| crystal | space group | method | volume per atom [Å³ per atom] |
|---|---|---|---|
| trigonal Pr7Ir2Sb2P4 | P-3m1 | r²SCAN | 27.4 |